{"compound": "cesium hexafluoroaurate (CsAuF6)", "space_group": "#166", "method": "DFT (r2SCAN)", "heat of formation [eV/atom]": -1.72}
{"compound": "BiPSe3", "space_group": "#160", "system": "at 3 GPa", "method": "PET-OMat-S+D3(BJ) (machine-learned potential)", "lowest zone-centre optic mode frequency (negative when imaginary) [cm^-1]": 35.63}
{"compound": "WTlOI2Br2", "space_group": "C2/m", "method": "r2SCAN+rVV10", "DOS within ~0.4 eV of EF [states/eV per atom]": 0.514, "max. Γ phonon freq. (computed cell) [cm^-1]": 415.0, "energy relative to the composition-weighted average of WTlOBr4 and WTlOI4 in their C2/m forms [meV per atom]": 2.507}
{"compound": "CdMg3ZnS2Te3", "space_group": "#8", "system": "-2.4% biaxial strain in the (001) plane, other dimensions held", "method": "hybrid DFT (HSE06)", "theoretical minimum direct band gap [eV]": 2.303}
{"compound": "La2AuZn", "space_group": "#6", "method": "vdW-DF3-opt2", "DOS within ~0.2 eV of EF [states/eV per atom]": 1.087, "Fermi velocity averaged over the Fermi surface [10⁵ m/s]": 2.437}
{"compound": "TiTa4", "space_group": "R-3m", "system": "-3.6% biaxial strain in the (0001) plane", "method": "DFT (r2SCAN)", "lowest zone-centre optic mode frequency (negative when imaginary) [cm^-1]": 96.00}
{"compound": "BaAg2SnS2Se2", "space_group": "#5", "system": "+2% biaxial strain in the (001) plane", "method": "LAK", "theoretical minimum direct band gap [eV]": 1.424}
{"compound": "MgZnO2", "space_group": "#187", "system": "at 8 GPa", "method": "PBEsol on HSE06 bands+SOC", "isotropic average of the electron mobility at T = 300 K [cm² V⁻¹ s⁻¹]": 269.6, "electron mobility in the ab plane at 300 K [cm² V⁻¹ s⁻¹]": 284.9, "c-axis electron mobility μn (300 K) [cm² V⁻¹ s⁻¹]": 239.2}
{"compound": "HfPt2Ga", "space_group": "#194", "system": "+0.75% biaxial strain in the (11-20) plane", "method": "DFT (PBEsol)", "DOS within ~0.2 eV of EF [states/eV per atom]": 0.423, "strain energy [meV per atom]": 1.741, "⟨σ∥⟩ (tension positive) [GPa]": 2.188}
{"compound": "TaNbAu", "space_group": "#129", "method": "DFT (r2SCAN)", "c-axis resistivity–mean free path product [10⁻¹⁶ Ω m²]": 14.26}
{"compound": "PtCd2", "space_group": "#63", "method": "DFT (r2SCAN)", "e-ph coupling constant": 0.344, "mean free path of electrons at 300 K [nm]": 13.59}
{"compound": "InGaB2P4", "space_group": "#38", "method": "PET-MAD-S 1.6 (machine-learned potential)", "lowest zone-centre optic mode frequency (negative when imaginary) [cm^-1]": 76.25}
{"compound": "Hf2TiAg", "space_group": "P4/mmm", "method": "DFT-LDA", "DOS within ~0.2 eV of EF [states/eV per atom]": 0.818, "Fermi velocity averaged over the Fermi surface [10⁵ m/s]": 2.808}
{"compound": "SbO2At", "space_group": "#63", "method": "rVV10", "heat of formation [eV/atom]": -0.91}
{"compound": "yttrium(III) selenide (Y2Se3)", "space_group": "#12", "system": "-3% biaxial strain in the (001) plane", "method": "PET-OMat-S (machine-learned potential)", "lowest zone-centre optic mode frequency (negative when imaginary) [cm^-1]": 75.11}
{"compound": "LaNi", "space_group": "#11", "method": "PBEsol+DMFT", "largest long-lived d-shell local moment in the paramagnetic state [μB]": 0.041, "largest instantaneous d-electron local moment [μB]": 1.008, "quasiparticle mass renormalization": 1.133}
{"compound": "potassium metagallate (KGaO2)", "space_group": "#122", "method": "mBEEF", "heat of formation [eV/atom]": -2.09}
{"compound": "Al4PAs2Sb", "space_group": "#121", "method": "DFT-LDA", "hole eff. mass (directional harmonic avg.) [m₀]": 0.264}
{"compound": "Pb3Sn2S3Se2", "space_group": "R3m", "method": "DFT (PBEsol)", "polycrystalline shear modulus in the Voigt-Reuss-Hill approximation [GPa]": 32.25, "isotropic Young's modulus in the Voigt–Reuss–Hill (VRH) scheme [GPa]": 81.54, "elastic stiffness c11 [GPa]": 98.32, "elastic stiffness c12 [GPa]": 29.66, "elastic stiffness c13 [GPa]": 44.82, "elastic stiffness c33 [GPa]": 83.17}
{"compound": "2H-tungsten disulfide", "space_group": "#194", "method": "rev-vdW-DF2", "theoretical bandgap [eV]": 0.96, "experimental value": "band gap = 1.35 eV (2H, bulk)"}
{"compound": "P-Ti3AlC", "system": "+1.5% uniaxial strain along [110]", "method": "SevenNet-l3i5 (machine-learned potential)", "lowest zone-centre optic mode frequency (negative when imaginary) [cm^-1]": 163.9}
{"compound": "Ca2InSbO6", "space_group": "#12", "method": "optPBE-vdW", "V/N [Å³/atom]": 13.2}
{"compound": "Sr3SSe2", "space_group": "#71", "method": "hybrid DFT (HSE06)", "theoretical bandgap [eV]": 3.17}
{"compound": "MgTiCu2Ga2", "space_group": "#164", "method": "PET-OMAD-S (machine-learned potential)", "elastic stiffness c44 [GPa]": 33.94, "Poisson's ratio (Voigt–Reuss–Hill average)": 0.260, "speed of sound (longitudinal, polycrystalline) [km/s]": 4.939, "aggregate shear-wave velocity VS [km/s]": 2.812, "Debye characteristic temperature from elastic data [K]": 378.3}
{"compound": "AuIn2", "space_group": "Fm-3m", "system": "+0.75% uniaxial strain along [110]", "method": "DFT (PBEsol)", "remark": "without LO-TO splitting", "ω_max(Γ) [cm^-1]": 121}
{"compound": "Rb2ZnSiTe4", "space_group": "I-42m", "method": "hybrid DFT (HSE06)", "heat of formation [eV/atom]": -0.72}
{"compound": "Ba2Ag5BiSe5S", "space_group": "Cm", "method": "PET-MAD-S 1.6+D3(BJ) (machine-learned potential)", "aggregate shear-wave velocity VS [km/s]": 1.684, "Debye characteristic temperature from elastic data [K]": 191.6}
{"compound": "Be2F3I", "space_group": "Cm", "method": "r2SCAN+D3(BJ)", "remark": "without LO-TO splitting", "ω_max(Γ) [cm^-1]": 1037}
{"compound": "Zr2AlB6", "space_group": "R-3m", "method": "DFT (PBEsol)", "bulk modulus K [GPa]": 229}
{"compound": "K4SeSO6", "space_group": "P3m1", "method": "r2SCAN+D3(BJ)", "average electron effective mass [m₀]": 1.74}
{"compound": "LaY3Co4", "space_group": "#44", "method": "DFT (PBEsol)", "DOS within ~0.4 eV of EF [states/eV per atom]": 0.727, "spin polarization around the Fermi energy [%]": -2.91, "polycrystalline shear modulus in the Voigt-Reuss-Hill approximation [GPa]": 32.20, "isotropic Young's modulus in the Voigt–Reuss–Hill (VRH) scheme [GPa]": 85.92, "max. Γ phonon freq. (computed cell) [cm^-1]": 304.9, "maximum site-projected spin moment [μB]": 0.742}
{"compound": "LaScZn4", "space_group": "#191", "method": "SOGGA11", "V/N [Å³/atom]": 21.6}